Calculated properties

Task: estimate the r2SCAN ΔSCF on r2SCAN+rVV10 geometries result for a C atom (in C12H33N4Zr; bonded to 3 H and C; C-C 1.51 Å) of reacted Zr(NEtMe)4 (turned into C12H33N4Zr (with H from the slab, on O)) on hydroxylated α-quartz SiO₂(0001) (9.7 geminal OH/nm²) (θ = 0.70 nm⁻²) (remark: not checked against measurements; other products may be lower).
Answer: core-level C 1s binding-energy shift (relative to C bonded to 3 H and C in gaseous Zr(NEtMe)4) 0.60 eV, initial-state part of the C 1s shift (relative to C bonded to 3 H and C in gaseous Zr(NEtMe)4) 1.10 eV and final-state (screening) part of the C 1s shift (relative to C bonded to 3 H and C in gaseous Zr(NEtMe)4) -0.50 eV